Calculated properties

Q: What does DFT (PBEsol) give for a nitrogen substitutional on oxygen (site 7 of 7) in CsHS₂O₇ (space group P1̄) (1 in 28)?
A: The energy of substitution is 3.90 eV.

Q: What does DFT (PBEsol) give for Sn substituting for Ti (site 1 of 2) in ZrTi2NbN4 (space group P4mm) (1 in 8)?
A: The energy of substitution is 6.33 eV.

Q: What does r2SCAN meta-GGA give for a gold substitutional on copper in Ti₄CuGaN₂ (space group P6̄m2) (1 in 4)?
A: The energy of substitution is -1.08 eV.

Q: What does r2SCAN meta-GGA give for a copper substitutional on gold in Nb₃Au (space group P4/mmm) (1 in 8)?
A: The energy of substitution is 0.73 eV.

Task: estimate the DFT-LDA result for a tin substitutional on gallium (site 3 of 3) in ordered Ga₀.₃₇₅Al₀.₆₂₅P₀.₅As₀.₅ (space group P1) (1 in 6) (remark: doubtful: it includes the strain energy of another functional's geometry).
Answer: energy of substitution 1.42 eV

Q: What does AM05 give for a cadmium substitutional on magnesium in Ca₂MgPt₄Al₃ (space group P4̄m2) (1 in 4) (remark: doubtful: it includes the strain energy of another functional's geometry)?
A: The energy of substitution is 0.68 eV.

Task: estimate the MACE-MPA-0 (machine-learned potential) result for Cl substituting for S (site 1 of 8) in BeCdZn2S4 (space group Cm) (1 in 16).
Answer: energy of substitution 0.00 eV

Task: estimate the r2SCAN meta-GGA result for a lead substitutional on bismuth (next to 1 Bi, 6 Ca and 1 Zn) in Ca₂Zn₂Bi₃ (space group P1̄) (1 in 12).
Answer: energy of substitution 0.38 eV

Q: What does DFT (PBEsol) give for a chromium substitutional on silicon (site 3 of 3) in moissanite-6H (SiC) (1 in 24)?
A: The energy of substitution is 2.86 eV.

Q: What does SCAN+rVV10 give for a silver substitutional on platinum in Mo₅RuPtAl (space group Pmm2) (1 in 4) (remark: doubtful: it includes the strain energy of another functional's geometry)?
A: The energy of substitution is 2.51 eV.

Task: estimate the r²SCAN+rVV10 result for an indium substitutional on magnesium in SrMg₂PtGe (space group I4mm) (1 in 10).
Answer: energy of substitution -0.33 eV

Task: estimate the DFT-LDA result for a platinum substitutional on silicon in SiS₂ (space group P2₁/c) (1 in 12) (remark: doubtful: it includes the strain energy of another functional's geometry).
Answer: energy of substitution 3.16 eV

Q: What does r2SCAN meta-GGA give for a lithium substitutional on magnesium (next to 2 Au, 8 Mg and 2 Pd) in Mg₈PdAu₂ (space group Immm) (1 in 32)?
A: The energy of substitution is -0.14 eV.

Task: estimate the optPBE-vdW result for a hafnium substitutional on tantalum in TaNb₂Ge₆ (space group C222) (1 in 4) (remark: doubtful: it includes the strain energy of another functional's geometry).
Answer: energy of substitution -0.76 eV

Q: What does MS-PBEl give for a molybdenum substitutional on chromium in quaternary Heusler CrFeCoGa (space group F4̄3m) (1 in 8) (remark: doubtful: it includes the strain energy of another functional's geometry)?
A: The energy of substitution is -0.07 eV.

Q: What does optB88-vdW give for a strontium substitutional on potassium (site 3 of 3) in ordered K₁.₅Na₀.₅ZnSn (space group Pm) (1 in 12) (remark: doubtful: it includes the strain energy of another functional's geometry)?
A: The energy of substitution is -0.27 eV.